Calculated properties

A Pb-for-Ga substitution in trigonal GaP (P3m1) (1 out of 18) was studied in DFT (PBE), where its a-axis lattice constant equals 3.918 Å, its c-axis lattice parameter equals 6.438 Å, its average distance from the dopant site to its 4 nearest neighbors equals 2.670 Å and its relative variation of the volume per atom equals 2.554 %. In2Al3As5 (Cm) was studied in DFT (PBEsol), where its a-axis lattice constant equals 7.147 Å, its lattice parameter b equals 20.63 Å and its c-axis lattice parameter equals 4.125 Å.